Calculated properties

r²SCAN+rVV10 gives the (102) surface of C16H12NiO12 in P-1 (ending in H over half a plane of H, O, O and CO2) a moment within spheres of topmost atoms (Ni) of 1.68 μB. r²SCAN+U predicts that the (11-22) surface of NiInGaF6 in P312 (ending in F over NiInGaF4) has a moment within spheres of topmost atoms (Ni) of 1.70 μB. r²SCAN gives the (10-1) surface of Ruddlesden–Popper La4Co3O10 in P21/c (ending in O (out of LaO2) over La0.5O0.5 (out of LaO2), La0.5O1.5 (out of LaO2), Co, LaO (out of LaO2), O, Co, O, LaO2, Co, LaO2, LaO2, Co, LaO2 and O) a moment within spheres of topmost atoms (Co) of 2.08 μB. r²SCAN+U predicts that the (100) surface of NaUO3 in Pnma (ending in 2 O over NaO) has a moment within spheres of topmost atoms (U) of 0.81 μB. r²SCAN+U predicts that a (101̄1)-oriented surface of Fe₂BP₃O₁₂ in P6₃/m (top layer O (out of FePO₂), then O, FePO (out of FePO₂) and O) has a moment within spheres of topmost atoms (Fe) of 3.81 μB. r²SCAN+U predicts that a (110)-oriented surface of Sr₂MnGe₂O₇ melilite (top layer half a plane of Mn, then 2 O) has a moment within spheres of topmost atoms (Mn) of 4.09 μB. r²SCAN+rVV10 gives a (101̄)-oriented surface of C₂H₄CuN₈O₂ in P1̄ (top layer H, then N) a moment within spheres of topmost atoms (Cu) of 0.71 μB. r²SCAN predicts that a (101̄)-oriented surface of CuWO₃F₂ in P2₁/m (top layer 2 F, then W) has a moment within spheres of topmost atoms (Cu) of 0.71 μB. r²SCAN predicts that a (010)-oriented surface of Cu₂MnSiS₄ in Pmn2₁ (top layer 2 S, then 2 Cu) has a moment within spheres of topmost atoms (Mn) of 4.18 μB. r²SCAN gives a (100)-oriented surface of TiCu₂ in Cmcm (top layer Cu, then Ti) a moment within spheres of topmost atoms (Ti) of 0.65 μB. r²SCAN gives the (100) surface of LaMnN2 in Pmmn (ending in LaMnN2 over LaMnN2) a moment within spheres of topmost atoms (Mn) of 2.99 μB. r²SCAN predicts that a (100)-oriented surface of LaFe₂AsN in Cmcm (top layer LaFe₂AsN, then LaFe₂AsN) has a moment within spheres of topmost atoms (Fe) of 2.55 μB.